First-principles data

* Na4Mg2SeS3 (Fmm2): PBEsol average electronic part of the relative permittivity 3.609, static refractive index n(0) averaged over directions 1.900
* Sn4GeC3 (P-43m, No. 215): PW91 B0 91 GPa